scheelite-type hafnium germanate by Boltzmann equation in r2SCAN -> share of the lattice thermal conductivity that is tunnelling between modes at 600 K by the Boltzmann equation in r2SCAN 9.00 %, ratio of the best direction's lattice thermal conductivity to the worst's at 600 K by the Boltzmann equation in r2SCAN 1.35, lattice thermal conductivity in its worst direction at 600 K by the Boltzmann equation in r2SCAN 5.06 W/(m K), mean width of the phonons, as a share of their frequency, at 600 K by the Boltzmann equation in r2SCAN 2.40 %, mean lattice thermal conductivity in r2SCAN at 600 K 6.24 W/(m K)
SrAl4O7 (C2/c) by Boltzmann equation in r2SCAN -> share of the lattice thermal conductivity that is tunnelling between modes at 600 K by the Boltzmann equation in r2SCAN 19.34 %, ratio of the best direction's lattice thermal conductivity to the worst's at 600 K by the Boltzmann equation in r2SCAN 1.55, lattice thermal conductivity in its worst direction at 600 K by the Boltzmann equation in r2SCAN 3.83 W/(m K), mean width of the phonons, as a share of their frequency, at 600 K by the Boltzmann equation in r2SCAN 2.43 %, mean lattice thermal conductivity in r2SCAN at 600 K 4.55 W/(m K)
Hf3Sc4O12 (P-1) by Boltzmann equation in r2SCAN -> share of the lattice thermal conductivity that is tunnelling between modes at 600 K by the Boltzmann equation in r2SCAN 52.00 %, ratio of the best direction's lattice thermal conductivity to the worst's at 600 K by the Boltzmann equation in r2SCAN 1.20, lattice thermal conductivity in its worst direction at 600 K by the Boltzmann equation in r2SCAN 1.79 W/(m K), mean width of the phonons, as a share of their frequency, at 600 K by the Boltzmann equation in r2SCAN 7.30 %, mean lattice thermal conductivity in r2SCAN at 600 K 1.94 W/(m K)